Simulation summary

α-cristobalite SiO2(101) surface with 4.9 single silanol groups per nm², band of the antisymmetric Hf-Cl stretch of Cl bonded to Hf (one mode per cell) at the reacting site before the step O-HfCl3* + tBuOH → O-HfCl2(OtBu)* + HCl (earlier: HfCl4 binds at O-H and loses Cl as HCl), slab model with a cell area of 1.6 nm² | DFT (PBEsol) (remark: not checked against measurements; less sure, as it couples to atoms that were held) | IR intensity per cell from the dynamic dipole normal to the surface 4.8 km/mol
hydroxylated monoclinic HfO2(-111), with 2.3 terminal OH and 2.3 bridging OH per nm², band of the bend of OH bonded to two Hf (the lower in wavenumber of 2 such; one mode per cell) at the reacting site before the step O-H* + AlMe3 → O-AlMe2* + CH4, 1.3 nm² cell | r²SCAN+rVV10 (remark: not checked against measurements) | IR intensity per cell from the dynamic dipole normal to the surface 35 km/mol
β-Si3N4(0001) with surface densities of 6.0 nm⁻² for NH2 and 6.0 nm⁻² for NH, band of the antisymmetric N-H stretch of hydrogen-bonded NH2 bonded to Hf and Si (one mode per cell) at the reacting site after the step N-HfCl3* + N2H4 → N-HfCl2(NHNH2)* + HCl (earlier: HfCl4 binds at N-H and loses Cl as HCl), slab model with a cell area of 1.5 nm² | r²SCAN+rVV10 (remark: not checked against measurements; the product may have lower forms) | IR intensity per cell from the dynamic dipole normal to the surface 0.1 km/mol
clean (2 × 1) Si(001) surface, band of the rock of GeH2 bonded to two Ge (mixed with the wag of H bonded to Ge and Si; one mode per cell) at the reacting site after the step Ge2H6(g) → Ge2H5* + H* (at the two atoms of one dimer (bare Ge and bare Ge)), slab model with a cell area of 2.4 nm² | DFT (PBEsol) (remark: not checked against measurements; the product may have lower forms; rough, from few k-points) | integrated IR absorption intensity per cell, summed over both in-plane polarisations 3.5 km/mol